Within r2SCAN+rVV10, 6R-TaSe₂ (under biaxial strain of +1% in the (0001) plane, other dimensions fixed) is found to have a density of states within about 0.2 eV of the Fermi level of 0.616 states/eV per atom, an energy relative to the unstrained cell of 2.797 meV/atom and a mean in-plane stress, positive in tension of 1.969 GPa. Within vdW-DF-cx, La2Y3PdPt (P-1) (+1.5% biaxial strain in the (001) plane) is found to have a density of states within about 0.4 eV of the Fermi level of 1.211 states/eV per atom.